First-principles data

| Formula | Space group | System | Method | Remark | Result |
|---|---|---|---|---|---|
| Ga-doped antipolar orthorhombic Pbca ZrO2 with 6.25% Ga on the cation sites and 1.56% charge-compensating O vacancies on the O sites | - | clamped to the polar phase's (001) plane at +3% biaxial strain, in its own lowest orientation, one quasi-random Zr30Ga2O63 cell | HSE06 on r2SCAN+rVV10 geometries | not checked against measurements | calculated band-gap energy (counting any defect levels) 5.12 eV |
| In-doped 3C-SiC (F-43m) with 3.7% of the C sites substituted (1.8×10²¹ cm⁻³) | - | periodic array of neutral dopants, at the undoped r2SCAN lattice, no spin-orbit coupling | HSE06 on r2SCAN geometries | not checked against measurements; dopant states pin the Fermi level, so the carrier count is an estimate | calculated mean energy of the second-lowest majority-spin In p level in the gap (above the valence band edge) 1.91 eV; calculated bottom of the second-lowest majority-spin In p level in the gap (above the valence band edge) 1.72 eV |
| initially bare bixbyite Y2O3(111), after adsorbing 4.6 HBr per nm² | - | removal of one surface atom as YBr3(g), 1.94 nm² cell | r2SCAN+rVV10 | not checked against measurements; a rebuilt layer, which a real surface needn't reach; an upper bound | energy required for removal at the least strongly held site found, any ligands being taken from the surface 6.84 eV |
| β-Si3N4 | P63/m | Tc on Si's site, net spin 3 μB at charge -4 and 2 μB at charge -5 | r2SCAN | one charge is never the lowest (negative U); an unsure charge correction; such barriers missed their lab check, and real ones can be far lower | classical electron trapping barrier from configuration-coordinate potential energy curves, defect charge -4 before capture 0.04 eV; Marcus barrier for electron capture in charge state -4 0.05 eV |
| Si | - | S–Zn defect pair (SSi–ZnSi), charge +1, spin 1/2, about Cs symmetry, nucleus: Si with 3 Si at 2.33 to 2.35 Å and 1 Zn at 2.34 Å, 3.97 Å from the atom with the most spin | HSE06 | probably depends on the cell's size; rough, as it's sensitive to the k-mesh; the isotropic part lacks core polarization | weakest principal silicon-29 hyperfine coupling 8.88 MHz; ²⁹Si A-tensor principal component of second-largest magnitude 12.2 MHz; ²⁹Si principal hyperfine coupling constant of largest magnitude 13.1 MHz |
| near-interface Si dangling bond with three N back-bonds at Si3N4/GaN(1-100) | - | 5.0 Å into the amorphous Si3N4 from interface 2, total charge 0, reaction: Si• + H2 → Si-H + H | r2SCAN | one path at one site in one model; an end point may not be fully relaxed; the bonds that change differ from those named; not checked against measurements | reaction energy for infinitely separated reactants and products 0.90 eV |
| amorphous In-Ga-O with In:Ga = 3:1 | - | In atom (bonded to 6 O; 3.46 Å from the defect) at interstitial H (charge -1; as H on metal; nearest metals In at 1.7 Å, In at 2.0 Å, In at 3.0 Å, In at 3.3 Å and In at 3.4 Å) | LAK on r2SCAN geometries | such values missed their lab check, which had only other elements; a learned potential made the glass; usually not the lowest form at this charge | nuclear quadrupole interaction constant C_Q(¹¹⁵In) 224 MHz |
| anatase-phase TiO2 (space group I41/amd) with 3.12% of the Ti atoms replaced by Zr (9.1×10²⁰ cm⁻³) | - | periodic array of neutral dopants, at the undoped r2SCAN lattice, no spin-orbit coupling | r2SCAN | not checked against measurements | ratio of doped to pristine conduction band velocity where EF would lie with one electron per dopant, corrected for the array's zone folding 1; Bloch spectral weight of the unfolded CB where EF would lie if each dopant donated one electron 96 %; contribution of zirconium orbitals to the conduction band at the hypothetical Fermi surface for one electron per dopant 0.5 %; projected weight of the undoped conduction band on the atom to be replaced, at the level one electron per dopant would reach 3.0 % |
| Si diffusion along the Σ5(310)[001] symmetric tilt GB in bcc W | - | - | RPBE | the same calculation in r2SCAN missed its lab check | migration activation energy Em of interstitial(cy) Si parallel to [001] 2.33 eV; migration activation energy Em of interstitial(cy) Si parallel to [1-30] 2.33 eV |
| zinc blende Ge0.5Si0.5 | - | Ge-site O (OGe), ordered model, charge -1, 1 unpaired electron, O relaxed off the site, like an interstitial beside a vacancy, no free-carrier scattering, 1e20 defects/cm³, 300 K, relaxation-time approximation | HSE06 (partly with r2SCAN force constants) + T-matrix and Boltzmann transport | the same calculation in r2SCAN missed its lab check on dopants that give free carriers; leaves out scattering by the defect's spin or reorientation; from a small supercell, whose images affect the defect strongly; the real, disordered material conducts heat much less well | phonon frequency at 50% cumulative lattice thermal conductivity 1.2 THz; phonon mean free path Λ corresponding to a normalized cumulative thermal conductivity of 50% 820 nm |
| metal-insulator-metal stack (amorphous HfO2, Ti3AlC(001) electrodes) | - | Hf atom (bonded to 1 N at 2.04 Å and 5 O at 2.06 to 2.39 Å; bonded to the added N; 2.8 Å into the amorphous HfO2 from the electrode's outer plane) at N on O's site (1.6 Å into the amorphous HfO2 from the electrode's outer plane) in a stack | PBEsol ΔSCF on r2SCAN geometries | atoms' shifts narrowly missed their lab check; one small model of the interface; the stack's own moments are left out; the oxide's binding energies are probably too high | Hf 4f binding-energy shift from gaseous HfF4 (Fermi-level reference for the solid, vacuum-level reference for the gas) -8.69 eV |
| F on O's site in amorphous Ga-Zn oxide (Ga:Zn = 1:5) | - | at an O site originally bonded to Zn at 1.82 Å, Zn at 2.05 Å, Zn at 2.12 Å, Zn at 2.18 Å, Fermi level at the conduction band minimum, against ½F2 and ½O2 | DD-PBE0 | a learned potential made the glass; not checked against measurements; one site in one model | formation energy in charge state +1 -0.65 eV |
| Ge | - | divacancy (VGe–VGe), in its lowest form at each charge | HSE06 | the spin is unsure | Fermi level above EV at which the stable charge state changes between 0 and -2, for a hydrostatic volume change of -1.5% 0.171 eV; Fermi level above EV at which the stable charge state changes between 0 and -2, for a hydrostatic volume change of +1.5% 0.187 eV; charge transition level ε(0/-2) relative to the VBM at -2% biaxial strain in the (001) plane, most favorable defect orientation 0.086 eV; charge transition level ε(0/-2) relative to the VBM at +2% biaxial strain in the (001) plane, most favorable defect orientation 0.028 eV; thermodynamic transition level (0/-2) relative to the valence band maximum, uniaxial stress along [110] giving -1% strain, energetically preferred orientation 0.129 eV; thermodynamic transition level (0/-2) relative to the valence band maximum, uniaxial stress along [110] giving +1% strain, energetically preferred orientation 0.152 eV |
| monoclinic HfO2 | - | Ta–H defect pair (Ta_Hf–H_i), net spin 1 μB at charge -1 and 2 μB at charge -2, in a metastable form at charge -1 | HISS | the pair isn't bound at some charges; the host also self-traps holes; such values missed their lab check | vertical transition energy for radiative hole capture, initial charge state -2 5.00 eV |
| HfZrO4 | Pc | Sc on Hf's site next to W on Hf's site, polar orthorhombic phase, Hf and Zr in alternate (001) planes, charge 0, spin 1/2, about C1 symmetry, nucleus: Zr with 7 O at 2.03 to 2.27 Å, 3.41 Å from the atom with the most spin | HSE06 | not checked against measurements | e²qQ/h (⁹¹Zr) -25.2 MHz; ηQ 0.79 |
| gaseous VCl3(NEt2) | - | name: trichloro(diethylamido)vanadium | PBE0-D3(BJ)//ωB97X-D3(BJ) | not checked against measurements; the double hybrid and the other functionals disagree; the ion is at best metastable | IP_ad 8.19 eV |
| S vacancy with added F near the interface of amorphous HfO2 on monolayer WS2 | - | 1.5 Å into the monolayer WS2 from interface 1 | TASK | one site in one model; shallow levels aren't counted | stable defect charge at EF = EV of 1L-WS2 1 e; lowest-energy charge state when the Fermi level is at the conduction band edge of the WS2 monolayer 0.00 e |
| h-BN | - | B–C defect pair (BN–CN), at the measured lattice, charge +1, atom: B with 3 B at 1.55 to 1.90 Å and 1 C at 1.68 Å, part of the defect | r2SCAN | - | net Bader charge on B in the ground state -0.12 e; B Bader charge variation ΔQ with respect to the perfect lattice -2.34 e |
| a-Al2O3 on a-InGaZn4O7 | - | Zn atom (bonded to 4 O at 1.92 to 2.02 Å; 4.3 Å from the defect's centre; 5.1 Å into the amorphous InGaZn4O7 from the interface) at N on O's site with added H (charge +3; spin moment 1 μB; 5.8 Å into the amorphous InGaZn4O7 from the interface) in a stack | PBEsol ΔSCF on HSE06 geometries | atoms' shifts narrowly missed their lab check; one small model of the interface; includes a wider rearrangement of the stack; atoms move off their sites | initial-state component of the Zn 2p binding-energy shift, referenced to the average peak position inside the pristine a-InGaZn4O7 0.74 eV; Zn 2p binding energy shift arising from final-state effects, relative to the average line inside the amorphous InGaZn4O7 in the absence of the defect -0.09 eV |
| rhombohedral LaAlO3 | - | F–vacancy defect pair (FO–VLa), in its lowest form at each charge | HSEsol | rough, as the host's stress is far from linear; not checked against measurements | lowest principal elastic dipole moment at charge -2 and EF = Ev (positive sign: defect expands the lattice) -7.6 eV; median eigenvalue of Pij for q = -2 and EF = Ev (positive = lattice expansion) 1.3 eV; elastic dipole tensor, max. principal value (q = -2, EF at VBM, > 0 for expansion) 5.4 eV |
| Mg3CdTe4 | P-43m | Pd on Mg's site, an ordered alloy | DD-RSH-CAM | - | E_ZPL (electron capture, initial charge 0) 1.96 eV; lattice relaxation energy for electron capture by the 0 charge state 0.26 eV; mean phonon energy Eph for capture of an electron by the 0 charge state 22 meV; Huang–Rhys factor S (lower bound, electron capture, q = 0) 11.8; classical ΔEb for nonradiative electron capture at charge 0 2.72 eV; peak emission energy Eem for electron capture at charge 0 (if radiative) 1.69 eV |
| 4H-SiC | P6_3mc | Cl–N defect pair (Cl_C–N_i), 4H polytype, charge -1, spin 1/2, on the hexagonal site of C, about Cs symmetry, nucleus: C with 4 Si at 1.88 to 1.89 Å, 3.54 Å from the atom with the most spin, mean of 2 alike | PBEsol on HSE06 geometries | - | isotropic ¹³C hyperfine coupling constant 29.9 MHz; ¹³C anisotropic hyperfine parameter b (A∥ = a + 2b) 0.19 MHz; site spin magnetisation (Voronoi-cell integration) 0.006 electrons |
| ZrN | Fm-3m | under a constant hydrostatic pressure of 8 GPa, in shear on (110) along [1-10], other stresses relaxed, stress and strain counted from the hydrostatic state | r2SCAN | past the first instability in r2SCAN | frequency of the softest non-translational phonon mode in a small supercell under 14% shear strain (negative values denote imaginary modes) -4.13 THz; frequency of the softest non-translational phonon mode in a small supercell under 17.5% shear strain (negative values denote imaginary modes) -7.38 THz |
| bare Cu2O(111) surface | - | surface Cu atom (bonded to O, and to Cl of the adsorbate; 0.6 Å below the adsorbate-free surface's top heavy atom) beside reacted SiHCl3 (split into Cl2HSi (on Cu and O) and Cl (on Cu)), coverage 0.81 per nm² | r2SCAN+rVV10 | another termination may be more stable; the surface is metastable, as it has a lower form; includes a rearrangement of the slab; other products may be lower | Cu-O bond distance 1.89 Å; r(Cu_surf–Cl_ads) 2.24 Å |